DFT (r2SCAN) gives Na4Ga7N6 in P3m1 a net spin moment of 0.00 μB per atom. rev-vdW-DF2 predicts that monoclinic SnClF (tin(II) chloride fluoride) in #11 has a net spin moment of 0.00 μB per atom. r²SCAN+D4 predicts that rhombohedral AuPSi in #160 has a net spin moment of 0.00 μB per atom. DFT (r2SCAN) predicts that trigonal HfSSe in #156 has a net spin moment of 0.00 μB per atom.